{"compound": "ZrPtZn11", "space_group": "C2/m", "method": "DFT (r2SCAN)", "field gradient Vzz (Pt) [×10²¹ V/m²]": -4.34, "field gradient's asymmetry (Pt)": 0.46}
{"compound": "Ag2Au3F6", "space_group": "R-3c", "method": "DFT (r2SCAN)", "field gradient Vzz (Au) [×10²¹ V/m²]": -9.10, "field gradient's asymmetry (Au)": 0.02, "quadrupole coupling size (Au) [MHz]": 120, "highest NQR line (Au) [MHz]": 60.2}
{"compound": "Y3Mg3NiPt2", "space_group": "P-62m", "method": "DFT (r2SCAN)", "field gradient Vzz (Pt) [×10²¹ V/m²]": 16.7, "field gradient's asymmetry (Pt)": 0.00}
{"compound": "VIr2Pt", "space_group": "Ama2", "method": "DFT (r2SCAN)", "field gradient Vzz (Pt) [×10²¹ V/m²]": 4.16, "field gradient's asymmetry (Pt)": 0.11}
{"compound": "K2HgSe2", "space_group": "C2/m", "method": "r2SCAN+rVV10", "field gradient Vzz (Hg) [×10²¹ V/m²]": -72.8, "field gradient's asymmetry (Hg)": 0.04}
{"compound": "Ca2PtSn", "space_group": "P21/m", "method": "DFT (r2SCAN)", "field gradient Vzz (Pt) [×10²¹ V/m²]": -41.8, "field gradient's asymmetry (Pt)": 0.17}
{"compound": "Y9Mg5Pt4", "space_group": "P4/mmm", "method": "DFT (r2SCAN)", "field gradient Vzz (Pt) [×10²¹ V/m²]": -21.1, "field gradient's asymmetry (Pt)": 0.05}
{"compound": "Ni3RhIr2", "space_group": "Fddd", "method": "DFT (r2SCAN)", "field gradient Vzz (Rh) [×10²¹ V/m²]": -0.42, "field gradient's asymmetry (Rh)": 0.16, "field gradient Vzz (Ir) [×10²¹ V/m²]": -0.63, "field gradient's asymmetry (Ir)": 0.97, "quadrupole coupling size (Ir) [MHz]": 12.4, "highest NQR line (Ir) [MHz]": 7.10}
{"compound": "Ca2MgAu2", "space_group": "P4/mbm", "method": "DFT (r2SCAN)", "field gradient Vzz (Au) [×10²¹ V/m²]": 12.7, "field gradient's asymmetry (Au)": 0.41, "quadrupole coupling size (Au) [MHz]": 168, "highest NQR line (Au) [MHz]": 86.2}
{"compound": "La2HfIr4Ge3", "space_group": "P-4m2", "method": "DFT (r2SCAN)", "field gradient Vzz (Hf) [×10²¹ V/m²]": 8.40}
{"compound": "YAuAl3", "space_group": "Pnma", "method": "DFT (r2SCAN)", "field gradient Vzz (Au) [×10²¹ V/m²]": 8.26, "field gradient's asymmetry (Au)": 0.03, "quadrupole coupling size (Au) [MHz]": 109, "highest NQR line (Au) [MHz]": 54.6}
{"compound": "Pt2AgB", "space_group": "Cmcm", "method": "DFT (r2SCAN)", "field gradient Vzz (Pt) [×10²¹ V/m²]": -9.90, "field gradient's asymmetry (Pt)": 0.05, "field gradient Vzz (B) [×10²¹ V/m²]": -0.28}
{"compound": "Zr11Pt4Zn9", "space_group": "Cmmm", "method": "DFT (r2SCAN)", "field gradient Vzz (Pt) [×10²¹ V/m²]": 32.5, "field gradient's asymmetry (Pt)": 0.53}
{"compound": "Sc5Rh4Pt", "space_group": "P4/mmm", "method": "DFT (r2SCAN)", "field gradient Vzz (Pt) [×10²¹ V/m²]": -4.72, "field gradient's asymmetry (Pt)": 0.00}
{"compound": "Co2Ir", "space_group": "C2/m", "method": "DFT (r2SCAN)", "field gradient Vzz (Ir) [×10²¹ V/m²]": 3.44, "field gradient's asymmetry (Ir)": 0.80, "quadrupole coupling size (Ir) [MHz]": 67.9, "highest NQR line (Ir) [MHz]": 37.4}
{"compound": "Sr2IrZn2", "space_group": "C2/m", "method": "DFT (r2SCAN)", "field gradient Vzz (Ir) [×10²¹ V/m²]": -10.5, "field gradient's asymmetry (Ir)": 0.66, "quadrupole coupling size (Ir) [MHz]": 207, "highest NQR line (Ir) [MHz]": 111}
{"compound": "La5Zn2Al", "space_group": "I4/mcm", "method": "DFT (r2SCAN)", "field gradient Vzz (Zn) [×10²¹ V/m²]": 2.90, "field gradient's asymmetry (Zn)": 0.17, "quadrupole coupling size (Zn) [MHz]": 8.57, "highest NQR line (Zn) [MHz]": 2.56, "field gradient Vzz (Al) [×10²¹ V/m²]": 0.08, "field gradient's asymmetry (Al)": 0.00}
{"compound": "Hf2FeAu", "space_group": "P4/mmm", "method": "DFT (r2SCAN)", "field gradient Vzz (Au) [×10²¹ V/m²]": -18.2, "field gradient's asymmetry (Au)": 0.00, "quadrupole coupling size (Au) [MHz]": 241, "highest NQR line (Au) [MHz]": 121}
{"compound": "Sr2Ni3PtSn4", "space_group": "P-4m2", "method": "DFT (r2SCAN)", "field gradient Vzz (Pt) [×10²¹ V/m²]": 6.70, "field gradient's asymmetry (Pt)": 0.00}
{"compound": "CaBiAuSe3", "space_group": "P21/m", "method": "r2SCAN+rVV10", "field gradient Vzz (Au) [×10²¹ V/m²]": 32.1, "field gradient's asymmetry (Au)": 0.25, "quadrupole coupling size (Au) [MHz]": 424, "highest NQR line (Au) [MHz]": 214}
{"compound": "Zr3NiIrAuZn3", "space_group": "P-6", "method": "DFT (r2SCAN)", "field gradient Vzz (Au) [×10²¹ V/m²]": 19.0, "field gradient's asymmetry (Au)": 0.00, "quadrupole coupling size (Au) [MHz]": 252, "highest NQR line (Au) [MHz]": 126}
{"compound": "Ag2HgCl2F2", "space_group": "C2/m", "method": "DFT (r2SCAN)", "field gradient Vzz (Hg) [×10²¹ V/m²]": -21.4, "field gradient's asymmetry (Hg)": 0.09, "quadrupole coupling size (Hg) [MHz]": 201, "highest NQR line (Hg) [MHz]": 100}
{"compound": "YAu", "space_group": "Pnma", "method": "DFT (r2SCAN)", "field gradient Vzz (Au) [×10²¹ V/m²]": 17.9, "field gradient's asymmetry (Au)": 0.81, "quadrupole coupling size (Au) [MHz]": 237, "highest NQR line (Au) [MHz]": 131}
{"compound": "Ti2AuIn", "space_group": "Pmmn", "method": "DFT (r2SCAN)", "field gradient Vzz (Au) [×10²¹ V/m²]": -8.35, "field gradient's asymmetry (Au)": 0.83}